Computed values

| Compound | Space group | Functional | ΔE_hull [meV/atom] | Atomisation energy per atom [eV per atom] | Theoretical density [g/cm³] |
|---|---|---|---|---|---|
| Ba₂La₂Co₄O₁₁ | Pmmm, orthorhombic | r2SCAN | 25 | 5.57 | 6.65 |